DFT results

With HSE06 ΔSCF on r2SCAN geometries, we obtain for an O atom (of a hydroxyl; neighbours Zn at 2.00 Å (which has 4 O), Zn at 2.01 Å (4 O), Zn at 2.06 Å (4 O); H at 0.998 Å; 1.0 Å from the defect) at interstitial H (charge -1; as a hydroxyl; nearest metals Zn at 2.4 Å, Zn at 2.4 Å, Zn at 2.5 Å, Zn at 2.5 Å and Ga at 2.6 Å) in low-density a-InGaZnO4 (ρ = 4.75 g/cm³) (remark: a learned potential made the glass; it may ionize in a larger cell; metals trap two of the electrons, and in HSE06 such forms are almost never as stable as charge +1; without the cell's charged background, about 0.2 eV higher per unit of positive charge) an O 1s core-level binding energy shift relative to the O average in the defect-free film of 0.98 eV.